Hf2ZrS4Se2 (No. 12) was studied in PBE+D3(BJ), where its bulk modulus K equals 37 GPa.

InGa2AlO6 (No. 146) was studied in PW91 (remark: doubtful: it includes the strain energy of another functional's geometry), where its energy of mixing ΔE_mix (reference states: In3AlO6 and Ga3AlO6, both in space group R3) equals 14.72 meV/atom.

A slab cut parallel to the (101) plane of Th2Al (~9 Å thick) was studied in r²SCAN, where its work function φ equals 3.18 eV.

A (11-20)-oriented surface of molybdenum phosphide (MoP) (No. 187) (6.4-Å-thick slab) was studied in GGA-PBEsol, where its work function φ equals 4.61 eV.

Co2Ni3Cu2 (No. 160) was studied in EAM (force field) (remark: without LO-TO splitting), where its maximum zone-center phonon frequency (no LO-TO splitting) equals 310 cm⁻¹.

A neutral missing Zr atom (V_Zr) in HfZrSe4 (No. 119) (30-atom host supercell, chemical potentials taken from the elemental phases) was studied in GGA-PBE (remark: doubtful), where its formation energy E_f equals 5.75 eV.

MgVF5 (C2/c) was studied in GGA-PBEsol, where its largest atomic spin magnetic moment equals 1.813 Bohr magnetons.

Within MACE-MPA-0 (machine-learned potential), CsYHgS3 (No. 63) is found to have an E_f of -1.29 eV atom⁻¹.